Compound  Symmetry  Functional  Result
C<sub>8</sub>H<sub>26</sub>Br<sub>6</sub>O<sub>4</sub>S<sub>4</sub>Te  P-1, triclinic  r2SCAN+rVV10  nearest-neighbour H–O distance 1.07 angstrom; nearest-neighbour C–H distance 1.09 angstrom; nearest-neighbour O–S distance 1.53 angstrom; nearest-neighbour Te–Br distance 2.70 angstrom
BaAgGa  C2/m  DFT-r2SCAN  nearest-neighbour Ga–Ga distance 2.56 angstrom; nearest-neighbour Ag–Ga distance 2.70 angstrom; nearest-neighbour Ba–Ag distance 3.31 angstrom
BaRuAl3  Pm-3m  DFT-r2SCAN  nearest-neighbour Ru–Al distance 2.41 angstrom; nearest-neighbour Ba–Al distance 3.41 angstrom
NaYPu2S4  P2/m  DFT-r2SCAN  nearest-neighbour Y–S distance 2.76 angstrom; nearest-neighbour Na–S distance 2.80 angstrom; nearest-neighbour Pu–S distance 2.81 angstrom
LiPrGe<sub>2</sub>  Pnma, orthorhombic  DFT-r2SCAN  nearest-neighbour Ge–Ge distance 2.52 angstrom; nearest-neighbour Li–Ge distance 2.59 angstrom; nearest-neighbour Pr–Ge distance 3.11 angstrom
Ba2MgZnSb4  I-4m2  r2SCAN+rVV10  nearest-neighbour Mg–Sb distance 2.81 angstrom; nearest-neighbour Zn–Sb distance 2.81 angstrom; nearest-neighbour Sb–Sb distance 3.16 angstrom; nearest-neighbour Ba–Sb distance 3.55 angstrom
Cu<sub>4</sub>CoS<sub>4</sub>  I-42m, tetragonal  DFT-r2SCAN  nearest-neighbour Co–S distance 2.28 angstrom; nearest-neighbour Cu–S distance 2.28 angstrom
Cs<sub>2</sub>Rb<sub>2</sub>BeSb<sub>2</sub>  R-3m, rhombohedral  r2SCAN+rVV10  nearest-neighbour Be–Sb distance 2.27 angstrom; nearest-neighbour Rb–Sb distance 3.62 angstrom; nearest-neighbour Cs–Be distance 3.75 angstrom
C<sub>13</sub>H<sub>12</sub>N<sub>4</sub>O<sub>4</sub>  P2<sub>1</sub>, monoclinic  r2SCAN+rVV10  nearest-neighbour H–N distance 1.01 angstrom; nearest-neighbour C–H distance 1.08 angstrom; nearest-neighbour O–N distance 1.23 angstrom; nearest-neighbour C–N distance 1.31 angstrom; nearest-neighbour C–C distance 1.38 angstrom
Ac<sub>2</sub>ZnPtO<sub>6</sub>  P2<sub>1</sub>/c, monoclinic  DFT-r2SCAN  nearest-neighbour Pt–O distance 2.03 angstrom; nearest-neighbour Zn–O distance 2.07 angstrom; nearest-neighbour Ac–O distance 2.52 angstrom
Cs2PuTa3O12  R-3m  r2SCAN+U  nearest-neighbour Ta–O distance 1.96 angstrom; nearest-neighbour Pu–O distance 2.00 angstrom; nearest-neighbour Cs–O distance 3.24 angstrom
PrFeSi<sub>2</sub>  Cmcm, orthorhombic  DFT-r2SCAN  nearest-neighbour Fe–Si distance 2.33 angstrom; nearest-neighbour Si–Si distance 2.39 angstrom; nearest-neighbour Pr–Si distance 3.12 angstrom